Calculated properties

PBEsol run on IrAlO4 (iridium aluminum oxide) in I4_1md, neutral interstitial N atom, relative to the pure elements, supercell of 48 atoms finished: defect formation energy = 4.60 eV
rVV10 run on TaHf2Se3Te3 in Cm, neutral Te vacancy defect (next to 2 Hf and 1 Ta), relative to the pure elements, supercell of 27 atoms finished: defect formation energy = 2.43 eV
LDA run on SnSi2Ge3 in P2_1, neutral Ge vacancy defect (next to 3 Si and 1 Sn), relative to the pure elements, supercell of 24 atoms finished: defect formation energy = 1.99 eV
r2SCAN run on Ba2MgCu3As4 in P-4m2, neutral As-on-Cu antisite (4-fold site), 30-atom cell, from the pure elements finished: defect formation energy = 1.46 eV
WC run on LaFeSi3 in I4mm, neutral La vacancy, 25-atom cell, from the pure elements (remark: doubtful: it includes the strain energy of another functional's geometry) finished: defect formation energy = 5.07 eV
r2SCAN+SOC run on HfTiN2 in P63/mmc, neutral Ti vacancy, 32-atom cell, from the pure elements finished: defect formation energy = 3.56 eV
PET-OMAD-S (machine-learned potential) run on SrHfZr2N4 in R3m, neutral Hf vacancy, 32-atom cell, from the pure elements finished: defect formation energy = 5.65 eV
r2SCAN-L run on PtPd3In4 intermetallic in R-3m, neutral Pt vacancy defect, relative to the pure elements, supercell of 32 atoms (remark: doubtful: it includes the strain energy of another functional's geometry) finished: defect formation energy = 0.87 eV
PBEsol+D3(BJ) run on SrCaGa4 in F-43m, neutral Sr vacancy, 48-atom cell, from the pure elements (remark: doubtful: it includes the strain energy of another functional's geometry) finished: defect formation energy = 2.36 eV
BEEF-vdW run on TaRuPtPd in Pmmm, neutral Pt-on-Ta antisite, 32-atom cell, from the pure elements (remark: doubtful: it includes the strain energy of another functional's geometry) finished: defect formation energy = 2.54 eV
PBEsol run on HfV3Al2C2 in P3m1, neutral C vacancy (next to 3 Hf and 3 V), 32-atom cell, from the pure elements finished: defect formation energy = 2.70 eV
WC run on Ga2PBi in I-42d, neutral P vacancy defect, relative to the pure elements, supercell of 32 atoms (remark: doubtful: it includes the strain energy of another functional's geometry) finished: defect formation energy = 2.40 eV
PBEsol run on Ag3AsSe4 in P-43m, neutral Ag-on-Se antisite, relative to the pure elements, supercell of 32 atoms finished: defect formation energy = 1.02 eV
optB88-vdW run on Ca2LaAl9 intermetallic in C2/m, neutral Ca vacancy defect, relative to the pure elements, supercell of 36 atoms (remark: doubtful: it includes the strain energy of another functional's geometry) finished: defect formation energy = 1.97 eV
r2SCAN run on Ba8RhPtAg2 in P2/m, neutral Ag vacancy, 24-atom cell, from the pure elements finished: defect formation energy = 0.32 eV
r2SCAN run on ScHf4N5 in R-3m, neutral Hf vacancy (site 1 of 2), 30-atom cell, from the pure elements finished: defect formation energy = 1.75 eV
PBEsol run on Pb3SeTe2 in P-1, neutral Pb vacancy (next to 3 Se and 3 Te), 24-atom cell, from the pure elements finished: defect formation energy = 2.02 eV
rev-vdW-DF2 run on ordered PtSSe0.5Te0.5 in Cm, neutral Se-on-Te antisite (site 2 of 2), relative to the pure elements, supercell of 36 atoms (remark: doubtful: it includes the strain energy of another functional's geometry) finished: defect formation energy = -0.31 eV
r2SCAN+SOC run on Ta2PdC (tantalum palladium carbide) in R-3m, neutral Pd vacancy defect, relative to the pure elements, supercell of 28 atoms (remark: doubtful: it includes the strain energy of another functional's geometry) finished: defect formation energy = 2.57 eV
MACE-MPA-0 (machine-learned potential) run on MnCo7 in Fm-3m, neutral Co vacancy (next to 10 Co and 2 Mn), 32-atom cell, Co-rich finished: defect formation energy = 1.69 eV
HSE06 run on Ba2CaPt7B2 (barium calcium platinum boride) in C2/m, neutral Pt-on-Ba antisite, relative to the pure elements, supercell of 36 atoms (remark: doubtful: it includes the strain energy of another functional's geometry) finished: defect formation energy = 2.86 eV
r2SCAN+D3(BJ) run on AuAgIn intermetallic in I4mm, neutral Ag-on-Au antisite, relative to the pure elements, supercell of 27 atoms finished: defect formation energy = 0.32 eV
PET-MAD-S 1.6+D3(BJ) (machine-learned potential) run on MgCd4HgS6 (magnesium cadmium mercury sulfide) in Cm, neutral S vacancy defect (site 4 of 6), relative to the pure elements, supercell of 36 atoms finished: defect formation energy = 2.29 eV
MACE-MPA-0 (machine-learned potential) run on Sn4PtS2Se8 in P3m1, neutral Sn-on-S antisite (next to 3 Pt), 45-atom cell, from the pure elements (remark: doubtful: it includes the strain energy of another functional's geometry) finished: defect formation energy = -0.13 eV